ωB97M(2)//PBE0-D3(BJ) predicts that gaseous Fe(thd)2 (thd: 2,2,6,6-tetramethyl-3,5-heptanedionato) has an energy of the triplet relative to the quintet of 31.0 kJ/mol.

ωB97M(2)//PBE0-D3(BJ) gives gaseous Fe(dmamp)2 (dmamp: 1-dimethylamino-2-methyl-2-propoxo) (remark: a ground state's spin is unsure) an energy of the triplet relative to the quintet of -18.3 kJ/mol and an energy of the broken-symmetry singlet relative to the quintet of 24.1 kJ/mol.

ωB97M-V//PBE0-D3(BJ) predicts that gaseous Fe(iPr-amd)2 (iPr-amd: N,N'-diisopropylacetamidinato) has an energy of the triplet relative to the quintet of 45.3 kJ/mol.

r²SCAN-D4//PBE0-D3(BJ) predicts that gaseous Fe(dmp)2 (dmp: 3-dimethylaminopropyl) (remark: a ground state's spin is unsure) has an energy of the triplet relative to the quintet of -0.4 kJ/mol.